IrPtGe2 in P21/m by r2SCAN -> interband contribution to ε_2 at 0.5 eV 5.8, interband contribution to ε_2 at 0.75 eV 8.1, interband contribution to ε_2 at 1 eV 17, interband contribution to ε_2 at 1.25 eV 17, interband contribution to ε_2 at 1.5 eV 19, interband contribution to ε_2 at 2 eV 17
Ba2AgSn7 in P-4m2 by r2SCAN -> interband contribution to ε_2 at 0.5 eV 31, interband contribution to ε_2 at 0.75 eV 26, interband contribution to ε_2 at 1 eV 26, interband contribution to ε_2 at 1.25 eV 31, interband contribution to ε_2 at 1.5 eV 28, interband contribution to ε_2 at 2 eV 22
LaNi3Ge2 in P63/mmc by r2SCAN -> interband contribution to ε_2 at 0.5 eV 64, interband contribution to ε_2 at 0.75 eV 37, interband contribution to ε_2 at 1 eV 24, interband contribution to ε_2 at 1.25 eV 16, interband contribution to ε_2 at 1.5 eV 14, interband contribution to ε_2 at 2 eV 14
NRe2 in P6_3/mmc, #194 by r2SCAN -> interband contribution to ε_2 at 0.5 eV 18, interband contribution to ε_2 at 0.75 eV 18, interband contribution to ε_2 at 1 eV 21, interband contribution to ε_2 at 1.25 eV 21, interband contribution to ε_2 at 1.5 eV 31, interband contribution to ε_2 at 2 eV 24
Ba2Pt5Cu5 in Pmmm by r2SCAN -> interband contribution to ε_2 at 0.5 eV 11, interband contribution to ε_2 at 0.75 eV 12, interband contribution to ε_2 at 1 eV 13, interband contribution to ε_2 at 1.25 eV 22, interband contribution to ε_2 at 1.5 eV 32, interband contribution to ε_2 at 2 eV 27
CaCu9Y2 in R-3m, #166 by r2SCAN -> interband contribution to ε_2 at 0.5 eV 122, interband contribution to ε_2 at 0.75 eV 73, interband contribution to ε_2 at 1 eV 43, interband contribution to ε_2 at 1.25 eV 29, interband contribution to ε_2 at 1.5 eV 20, interband contribution to ε_2 at 2 eV 13
A15 Nb3Os in Pm-3n by r2SCAN -> interband contribution to ε_2 at 0.5 eV 77, interband contribution to ε_2 at 0.75 eV 61, interband contribution to ε_2 at 1 eV 62, interband contribution to ε_2 at 1.25 eV 46, interband contribution to ε_2 at 1.5 eV 37, interband contribution to ε_2 at 2 eV 37
FeGa2PdRh4 in P4/mmm, #123 by r2SCAN -> interband contribution to ε_2 at 3 eV 18, interband contribution to ε_2 at 5 eV 6.4
Au4Cu2Ge in Cmmm, #65 by r2SCAN -> interband contribution to ε_2 at 3 eV 8.9, interband contribution to ε_2 at 5 eV 5.8
Au5CaPd6 in Immm, #71 by r2SCAN -> interband contribution to ε_2 at 3 eV 11, interband contribution to ε_2 at 5 eV 5.3
Br5La4Re in C2/m, #12 by r2SCAN+rVV10 -> interband contribution to ε_2 at 3 eV 6.2, interband contribution to ε_2 at 5 eV 4.1
Mg3Pd2In4 in C2/m by r2SCAN -> interband contribution to ε_2 at 3 eV 8.1, interband contribution to ε_2 at 5 eV 3.6
RhPtZn6 in Pmm2 by r2SCAN -> interband contribution to ε_2 at 0.5 eV 70, interband contribution to ε_2 at 0.75 eV 38, interband contribution to ε_2 at 1 eV 28, interband contribution to ε_2 at 1.25 eV 24, interband contribution to ε_2 at 1.5 eV 23, interband contribution to ε_2 at 2 eV 15
As3Ga3Ti10 in P-62m, #189 by r2SCAN -> interband contribution to ε_2 at 3 eV 11, interband contribution to ε_2 at 5 eV 11
BaCu2Ga5 in Immm, #71 by r2SCAN -> interband contribution to ε_2 at 0.5 eV 66, interband contribution to ε_2 at 0.75 eV 52, interband contribution to ε_2 at 1 eV 42, interband contribution to ε_2 at 1.25 eV 36, interband contribution to ε_2 at 1.5 eV 38, interband contribution to ε_2 at 2 eV 29
CaNiSr3 in Pm-3m, #221 by r2SCAN -> interband contribution to ε_2 at 3 eV 4.4, interband contribution to ε_2 at 5 eV 1.4
RhPtGe4 in C2/c by r2SCAN -> interband contribution to ε_2 at 0.5 eV 45, interband contribution to ε_2 at 0.75 eV 40, interband contribution to ε_2 at 1 eV 31, interband contribution to ε_2 at 1.25 eV 26, interband contribution to ε_2 at 1.5 eV 23, interband contribution to ε_2 at 2 eV 23
Al5CrRh in P4/mmm, #123 by r2SCAN -> interband contribution to ε_2 at 3 eV 14, interband contribution to ε_2 at 5 eV 9.8
B2Ga3Ir6Sn2 in P-62m, #189 by r2SCAN -> interband contribution to ε_2 at 0.5 eV 35, interband contribution to ε_2 at 0.75 eV 41, interband contribution to ε_2 at 1 eV 37, interband contribution to ε_2 at 1.25 eV 34, interband contribution to ε_2 at 1.5 eV 19, interband contribution to ε_2 at 2 eV 16
AgGa2In2 in Ibam, #72 by r2SCAN -> interband contribution to ε_2 at 0.5 eV 121, interband contribution to ε_2 at 0.75 eV 81, interband contribution to ε_2 at 1 eV 58, interband contribution to ε_2 at 1.25 eV 45, interband contribution to ε_2 at 1.5 eV 36, interband contribution to ε_2 at 2 eV 22
SrCaPtAg in F-43m by r2SCAN -> interband contribution to ε_2 at 0.5 eV 16, interband contribution to ε_2 at 0.75 eV 6.5, interband contribution to ε_2 at 1 eV 7.3, interband contribution to ε_2 at 1.25 eV 9.9, interband contribution to ε_2 at 1.5 eV 15, interband contribution to ε_2 at 2 eV 14
Al3Au4Zr in R-3m, #166 by r2SCAN -> interband contribution to ε_2 at 0.5 eV 67, interband contribution to ε_2 at 0.75 eV 62, interband contribution to ε_2 at 1 eV 40, interband contribution to ε_2 at 1.25 eV 35, interband contribution to ε_2 at 1.5 eV 32, interband contribution to ε_2 at 2 eV 26
GeRh2Y5 in I4/mcm, #140 by r2SCAN -> interband contribution to ε_2 at 3 eV 13, interband contribution to ε_2 at 5 eV 7.0
SrMg4Rh2 in P42/mnm by r2SCAN -> interband contribution to ε_2 at 3 eV 9.2, interband contribution to ε_2 at 5 eV 2.7